Computed values

At the r²SCAN level, Co as a dilute alloying solute in distrontium rhodate (space group I4/mmm) (remark: it replaces Rh; with a chemical potential of -1.28 eV for the replaced atom) shows an enthalpy of solution from the pure element of -2.13 eV.